Computed values

According to DFT (PBEsol), neutral C in an interstitial position (C_i) in cubic BiZr (P2_13) (32-atom cell, Zr-rich growth conditions) has a formation energy E_f of 1.40 eV. At the HISS level, CoTl2GeO6 (R3) shows an average DOS within approximately ±0.4 eV of the Fermi level of 0.000 states/eV per atom and a maximum site-projected spin moment of 2.716 μ_B. At the r2SCAN+SOC level, tetragonal W3B2 (P4/mbm) shows an average DOS within approximately ±0.4 eV of the Fermi level of 0.415 states/eV per atom. At the DFT (PBEsol) level, tetragonal CoCr2B2 (P4/mbm) shows a magnetic moment per atom of 0.10 μB/atom. According to rMS-RPBEl, a W-on-Cu substitution (WCu) in stannite SnHgCu2Te4 (1-in-8 replacement) (remark: doubtful: it includes the strain energy of another functional's geometry) has a substitutional energy of 3.24 eV. At the DFT-LDA level, a neutral Pd vacancy in Mg3Pd (P63cm) (24-atom cell) shows an average DOS within approximately ±0.4 eV of the Fermi level of 0.418 states/eV per atom. At the r2SCAN meta-GGA level, rock-salt argentous fluoride (Fm-3m) shows an average DOS within approximately ±0.2 eV of the Fermi level of 0.510 states/eV per atom and an average vF of 1.585 10⁵ m/s. At the r2SCAN meta-GGA level, Br substituting for Te in Pt3Bi4Te2 (P31m) (1 in 6) shows a cell parameter a of 7.117 Å, a lattice constant c of 5.533 Å, an average bond length at the dopant site (3 nearest neighbors) of 2.782 Å and a relative change in volume per atom of -0.300 %. At the PET-MAD-S 1.6 (machine-learned potential) level, monoclinic Mg4Ca5SrBa6 (C2/m) shows an average volume per atom of 46.0 A^3/atom. According to DFT (PBEsol), a neutral Zn antisite on the Te site (ZnTe) (next to 3 Cd and 1 Zn) in monoclinic ZnCd3MgTe5 (Cm) (supercell size: 30 atoms) has a calculated largest gap near EF of 0.603 eV and a calculated gap between the highest occupied and lowest unoccupied levels of 0.091 eV. According to HSE06 hybrid DFT, a two-dimensional structure of monoclinic TlMoOI4 (C2) (1L) (remark: not the ground state) has an electron affinity χ of 4.93 eV. According to MN15-L, tetragonal Cu3PdAuPt (I4/mmm) has an average DOS within approximately ±0.4 eV of the Fermi level of 0.358 states/eV per atom.